Calculated properties

RPBE gives AlNi2Lu2 (Immm) (remark: not checked against measurements) a square of the intraband plasma energy along the a axis of 28.9 eV², a square of the intraband plasma energy along the b axis of 7.79 eV² and a (ħω_p,c)² of 15.8 eV².